Compound; Symmetry; Functional; Result
NaSrIrH₆; F-43m; SevenNet-l3i5 (machine-learned potential); average volume per atom 11.8 Å³/atom
Zr2Ti3VC6; P4/mmm; DFT (PBEsol); frequency of the lowest Γ-point optical mode (negative values denote imaginary frequencies) 119.9 cm⁻¹